hafnium disilicide [#63], isolated [100] wire in vacuum, 1.48 nm in diameter,, 39 atoms per repeat, as Hf13Si26 by PBEsol on rescaled r2SCAN geometries (remark: partly reconstructed from the ideal cut) -> g(EF), electronic density of states per atom at the Fermi level 0.410 states/(eV atom)